Sn3GeS2Se6 [P3m1] (-0.8% biaxial strain in the (0001) plane) was studied in r²SCAN+D3(BJ) (remark: without LO-TO splitting), where its maximum zone-center phonon frequency (no LO-TO splitting) equals 338 1/cm.